Relaxed structures from a DFT study of these cases:
- H2 adsorbed on a full inhibitor layer of (dimethylamino)dimethyl(octyl)silane (bound by SiMe2(nOct)(NMe2) → SiC12H28N* + ½ H2; 1.1 per nm²) on bare TiN(100)
- the reaction C12H28NSi* + H2 → SiMe2(nOct)(NMe2) + H* at a full inhibitor layer of (dimethylamino)dimethyl(octyl)silane (bound by SiMe2(nOct)(NMe2) → SiC12H28N* + ½ H2; 1.1 per nm²) on bare TiN(100)

They can include metastable forms and reference structures, such as a clean host or a free molecule. Learned potentials proposed many of the starting structures, and made any amorphous part.

A slab (C12H29N81SiTi80), relaxed in r2SCAN+rVV10 with the first 80 atoms held:
203
Lattice="13.3585 0 0 0 13.3585 0 0 0 27.5" pbc="T T F"
N 0 0 6
N 6.679 0 6
Ti 4.676 0.668 6
Ti 11.355 0.668 6
N 2.672 1.336 6
N 9.351 1.336 6
Ti 0.668 2.004 6
Ti 7.347 2.004 6
N 5.343 2.672 6
N 12.023 2.672 6
Ti 3.34 3.34 6
Ti 10.019 3.34 6
N 1.336 4.008 6
N 8.015 4.008 6
Ti 6.011 4.676 6
Ti 12.691 4.676 6
N 4.008 5.343 6
N 10.687 5.343 6
Ti 2.004 6.011 6
Ti 8.683 6.011 6
N 0 6.679 6
N 6.679 6.679 6
Ti 4.676 7.347 6
Ti 11.355 7.347 6
N 2.672 8.015 6
N 9.351 8.015 6
Ti 0.668 8.683 6
Ti 7.347 8.683 6
N 5.343 9.351 6
N 12.023 9.351 6
Ti 3.34 10.019 6
Ti 10.019 10.019 6
N 1.336 10.687 6
N 8.015 10.687 6
Ti 6.011 11.355 6
Ti 12.691 11.355 6
N 4.008 12.023 6
N 10.687 12.023 6
Ti 2.004 12.691 6
Ti 8.683 12.691 6
Ti 0 0 8.112
Ti 6.679 0 8.112
N 4.676 0.668 8.112
N 11.355 0.668 8.112
Ti 2.672 1.336 8.112
Ti 9.351 1.336 8.112
N 0.668 2.004 8.112
N 7.347 2.004 8.112
Ti 5.343 2.672 8.112
Ti 12.023 2.672 8.112
N 3.34 3.34 8.112
N 10.019 3.34 8.112
Ti 1.336 4.008 8.112
Ti 8.015 4.008 8.112
N 6.011 4.676 8.112
N 12.691 4.676 8.112
Ti 4.008 5.343 8.112
Ti 10.687 5.343 8.112
N 2.004 6.011 8.112
N 8.683 6.011 8.112
Ti 0 6.679 8.112
Ti 6.679 6.679 8.112
N 4.676 7.347 8.112
N 11.355 7.347 8.112
Ti 2.672 8.015 8.112
Ti 9.351 8.015 8.112
N 0.668 8.683 8.112
N 7.347 8.683 8.112
Ti 5.343 9.351 8.112
Ti 12.023 9.351 8.112
N 3.34 10.019 8.112
N 10.019 10.019 8.112
Ti 1.336 10.687 8.112
Ti 8.015 10.687 8.112
N 6.011 11.355 8.112
N 12.691 11.355 8.112
Ti 4.008 12.023 8.112
Ti 10.687 12.023 8.112
N 2.004 12.691 8.112
N 8.683 12.691 8.112
N 6.68 0 10.242
N 13.35 0.001 10.242
Ti 4.671 0.662 10.229
Ti 11.318 0.678 10.228
N 2.669 1.335 10.238
N 9.347 1.328 10.238
Ti 0.666 2 10.224
Ti 7.384 1.997 10.222
N 5.348 2.667 10.24
N 12.02 2.672 10.246
Ti 3.333 3.341 10.218
Ti 10.009 3.314 10.228
N 1.331 4.007 10.241
N 8.014 4.009 10.241
Ti 6.009 4.671 10.22
Ti 12.685 4.679 10.23
N 4.009 5.348 10.24
N 10.687 5.337 10.236
Ti 2.005 6.011 10.224
Ti 8.689 6.009 10.225
N 0.003 6.68 10.238
N 6.683 6.681 10.235
Ti 4.683 7.365 10.236
Ti 11.363 7.35 10.22
N 2.676 8.018 10.244
N 9.352 8.018 10.234
Ti 0.671 8.683 10.226
Ti 7.343 8.708 10.213
N 12.017 9.355 10.241
Ti 3.359 10.024 10.242
Ti 9.993 10.031 10.229
N 1.338 10.688 10.239
Ti 6.03 11.334 10.228
Ti 12.687 11.358 10.225
N 4.017 12.02 10.238
Ti 2.007 12.689 10.222
Ti 8.684 12.693 10.234
N 5.346 9.353 10.256
N 8.015 10.692 10.254
N 10.684 12.025 10.252
Ti -0.001 -0.001 12.232
Ti 6.687 0.01 12.229
Ti 2.67 1.338 12.231
Ti 5.338 2.675 12.227
Ti 12.02 2.672 12.241
Ti 1.334 4.009 12.234
Ti 8.014 4.004 12.235
Ti 4.009 5.342 12.231
Ti 10.683 5.348 12.238
Ti 6.68 6.667 12.223
Ti 13.357 6.679 12.234
Ti 2.678 8.018 12.24
Ti 9.363 8.014 12.219
Ti 12.027 9.351 12.233
Ti 1.332 10.687 12.229
N 7.366 8.66 12.278
Ti 5.366 9.357 12.349
N 5.997 11.38 12.309
Ti 4.001 12.03 12.251
Ti 10.678 12.025 12.251
N 4.677 0.678 12.385
N 11.363 0.665 12.368
N 0.666 2.005 12.388
N 7.335 2.01 12.359
N 3.337 3.341 12.388
N 10.019 3.347 12.363
N 6.01 4.673 12.391
N 12.691 4.674 12.39
N 2.006 6.012 12.39
N 8.682 6.015 12.376
N 4.683 7.344 12.394
N 11.359 7.349 12.374
N 0.67 8.684 12.384
N 3.34 10.018 12.391
N 10.018 10.015 12.398
N 12.69 11.355 12.391
N 1.997 12.694 12.383
N 8.674 12.68 12.369
Ti 9.355 1.347 12.467
Ti 8.008 10.67 12.454
H 9.339 1.346 14.235
H 7.392 7.873 14.525
H 3.253 11.657 14.512
H 10.544 5.12 14.578
N 6.095 9.527 14.635
C 7.315 10.431 14.57
H 4.904 12.36 14.612
H 3.623 8.216 14.807
H 12.596 6.292 14.88
H 7.029 11.44 14.894
H 1.398 7.342 14.964
H 5.721 7.462 14.992
H 10.461 7.628 14.987
C 6.523 8.196 15.108
H 12.714 8.792 15.063
H 1.726 9.829 15.066
C 4.142 11.779 15.142
H 9.027 5.71 15.234
H 8.047 10.07 15.307
C 10.082 5.562 15.48
C 3.501 8.785 15.742
Si 4.814 10.132 15.724
C 12.267 6.811 15.795
C 10.748 6.906 15.763
C 1.151 7.917 15.869
C 13.004 8.139 15.899
C 2.026 9.165 15.889
H 3.828 12.393 15.99
H 6.841 8.214 16.159
H 9.729 3.596 16.314
H 3.762 8.073 16.537
C 10.216 4.532 16.594
H 12.584 6.166 16.622
H 1.436 7.273 16.71
H 10.375 7.307 16.713
H 11.261 4.305 16.811
H 12.712 8.665 16.815
H 1.857 9.73 16.814
C 5.492 10.391 17.449
H 9.755 4.899 17.514
H 6.244 11.182 17.466
H 5.942 9.489 17.868
H 4.68 10.691 18.118

A molecule (C12H29NSi), relaxed in r2SCAN+rVV10:
43
C12H29NSi
Si 1.298 1.623 -1.529
C 0.188 2.237 -2.902
H -0.869 2.047 -2.704
H 0.439 1.786 -3.864
H 0.311 3.318 -3.006
C 3.087 1.976 -1.968
H 3.376 1.46 -2.887
H 3.26 3.045 -2.115
H 3.767 1.644 -1.179
C -1.443 -3.961 1.279
C -1.735 -3.183 2.557
C -1.072 -1.808 2.603
C -1.574 -0.836 1.542
C -0.882 0.519 1.597
C -1.366 1.474 0.513
C -0.556 2.766 0.41
C 0.927 2.568 0.058
H -1.868 -4.965 1.321
H -0.366 -4.062 1.123
H -1.858 -3.466 0.4
H -2.818 -3.064 2.676
H -1.397 -3.768 3.418
H -1.228 -1.363 3.592
H 0.013 -1.93 2.492
H -1.416 -1.259 0.543
H -2.658 -0.706 1.65
H 0.195 0.359 1.491
H -1.031 0.976 2.583
H -1.338 0.949 -0.448
H -2.417 1.724 0.697
H -0.639 3.314 1.356
H -1.017 3.407 -0.349
H 1.404 3.551 -0.04
H 1.454 2.084 0.888
C 0.305 -0.93 -2.221
N 1.044 -0.077 -1.321
C 1.876 -0.828 -0.408
H 0.965 -1.539 -2.858
H -0.341 -0.343 -2.872
H 2.395 -0.161 0.285
H 2.64 -1.423 -0.932
H 1.274 -1.524 0.192
H -0.332 -1.628 -1.66
